First-principles data

| Compound | Space group | Case | Theory | Result |
|---|---|---|---|---|
| hexagonal W6GeSi2 | P-62m, No. 189 | - | LDA | DOS within ~0.2 eV of E_F 0.599 states/eV per atom |
| orthorhombic Cr4N | Cmmm, No. 65 | - | r2SCAN | DOS within ~0.2 eV of E_F 1.075 states/eV per atom |
| tetragonal HfTiLi2 | P4mm, No. 99 | keeping the HfTiAg2 lattice | HSE12s | DOS within ~0.2 eV of E_F 0.656 states/eV per atom; ⟨v_F⟩ 3.582 10⁵ m/s |
| rhombohedral BaRhCu2 | R-3m, No. 166 | - | PBEsol | DOS within ~0.2 eV of E_F 0.515 states/eV per atom; ⟨v_F⟩ 4.706 10⁵ m/s; isotropic shear modulus μ (Hill approximation) 25.21 GPa; Hill-averaged Young's modulus 67.74 GPa; elastic stiffness constant C11 172.9 GPa; elastic stiffness constant C12 77.61 GPa |
| orthorhombic ZrTiNiSi3 | Amm2, No. 38 | - | PBEsol | DOS within ~0.2 eV of E_F 0.757 states/eV per atom; isotropic shear modulus μ (Hill approximation) 53.63 GPa; Hill-averaged Young's modulus 142.7 GPa; Poisson's ratio (Voigt–Reuss–Hill average) 0.330; longitudinal acoustic velocity (polycrystalline average) 6.329 km s⁻¹; speed of sound (shear waves, polycrystal) 3.185 km s⁻¹ |
| hexagonal ScSb (scandium antimonide) | P63/mmc, No. 194 | - | TM | DOS within ~0.2 eV of E_F 0.106 states/eV per atom |
| cubic Sc3GaO | Pm-3m, No. 221 | keeping the Sc3FeO lattice | HSE06 | DOS within ~0.2 eV of E_F 0.451 states/eV per atom |
| monoclinic PdPt | C2/m, No. 12 | - | r2SCAN | DOS within ~0.2 eV of E_F 1.835 states/eV per atom; ⟨v_F⟩ 2.972 10⁵ m/s |